## La2GaAl4Si (space group Amm2)
hybrid DFT (HSE06) results
formation enthalpy: -0.56 eV per atom